According to LAK on r2SCAN geometries, a Ga atom (bonded to 4 O; 2.92 Å from the defect) at interstitial H (charge -1; as H on metal; nearest metals Ga at 1.5 Å, Zn at 2.3 Å, Ga at 2.5 Å, Ga at 2.9 Å and Zn at 3.0 Å) in InGaZnO4 in the amorphous phase (remark: such values missed their lab check; a learned potential made the glass; the structure isn't a minimum in HSE06; usually not the lowest form at this charge) has a ⁷¹Ga NMR quadrupolar coupling parameter C_Q of -14.2 MHz.